crystal & space group & case & functional & result & experiment \\
\hline
Cu2ZnGeTeS3 & Cm & (001) surface & DFT-r2SCAN & surface energy 0.42 J/m2 & - \\
tetragonal silver indium diselenide & - & - & QSGW & least direct gap by QSGW 1.38 eV & band gap = 1.18 eV \\